Computed values

With DFT (r2SCAN), we obtain for B2O3 [P3_2, No. 145] a net spin moment of 0.00 μ_B/atom. Calculations on CsPd4As2 [R-3m] with DFT (r2SCAN) yield a net spin moment of 0.00 μ_B/atom. With r²SCAN+rVV10, we obtain for ordered Cs0.5K0.5PdF3 [Fm-3m, No. 225] a net spin moment of 0.00 μ_B/atom. With r²SCAN+rVV10, we obtain for K3MnCl5 [P6_3/mcm, No. 193] a net spin moment of 0.00 μ_B/atom. With DFT-PBE, we obtain for GdOs2Si2B [P4/mmm, No. 123] a net spin moment of 0.00 μ_B/atom. With DFT (r2SCAN), we obtain for KAgBi [P-6m2] a net spin moment of 0.00 μ_B/atom. With optB86b-vdW, we obtain for RaGa2Cl8 [I-4] a net spin moment of 0.00 μ_B/atom. With DFT-PBE, we obtain for Ca2LaPt [Pnma, No. 62] a net spin moment of 0.00 μ_B/atom. With DFT-PBE, we obtain for LaB4 [P4/mbm, No. 127] a net spin moment of 0.00 μ_B/atom. With DFT (r2SCAN), we obtain for LuCo4As2 [P4_2/mnm, No. 136] a net spin moment of 0.83 μ_B/atom. With DFT (r2SCAN), we obtain for LiEuGaS3 [C2/m, No. 12] (remark: the magnetic order is undecided) a net spin moment of 1.17 μ_B/atom. Calculations on Fe5RhN4 [P-4m2, No. 115] with DFT (r2SCAN) yield a net spin moment of 0.37 μ_B/atom. Calculations on CaMgAgCd [F-43m, No. 216] with DFT (r2SCAN) yield a net spin moment of 0.00 μ_B/atom. Calculations on KCrPO4 [Fdd2, No. 43] with r²SCAN+U+rVV10 yield a net spin moment of 0.00 μ_B/atom. Calculations on BiMnOsO6 [P312, No. 149] with r²SCAN+U yield a net spin moment of 0.00 μ_B/atom. With r²SCAN+rVV10, we obtain for Rb2PtS7 [P21/m] a net spin moment of 0.00 μ_B/atom. With DFT (r2SCAN), we obtain for Ba5IrPbGe [Fmmm] a net spin moment of 0.00 μ_B/atom. Calculations on NaClO4 [F-43m, No. 216] with PBE0 yield a net spin moment of 0.00 μ_B/atom. Calculations on ZrH2Si2O5 [C2, No. 5] with r²SCAN+D4 yield a net spin moment of 0.00 μ_B/atom. With r²SCAN+U, we obtain for RbCr4O8 [I4/m, No. 87] a net spin moment of 0.69 μ_B/atom. With r²SCAN+rVV10, we obtain for KMnO2 [P2_1/m, No. 11] a net spin moment of 0.00 μ_B/atom. With DFT-PBE, we obtain for Na2CoGeO4 [Pc, No. 7] a net spin moment of 0.38 μ_B/atom. Calculations on CaNi3Pt2 [P6/mmm] with DFT (r2SCAN) yield a net spin moment of 0.40 μ_B/atom. With DFT (r2SCAN), we obtain for Mg2Al2Si2O9 [P-3c1, No. 165] a net spin moment of 0.00 μ_B/atom.